Computed values

r2SCAN gives Na2IrTeO6 [R3] a Curie temperature of 9.8 K, a mean field temperature of 17 K, a Curie Weiss temperature of 17 K, a magnon bandwidth of 22 meV, a spin wave stiffness of 10 meV Å² and an exchange stiffness of 0.03 pJ/m.
r2SCAN shifted to the HSE06 gap predicts that KCuP3O9 [P1] has an onset of direct absorption at 1 per μm of 4.35 eV, a calculated onset above band gap of 0.04 eV, an onset of direct absorption at 10 per μm of 6.85 eV, a direct absorption at 589 nm of 0.00 per μm and an efficiency of an ideal solar cell 0.5 μm thick by direct absorption of 0.0 %.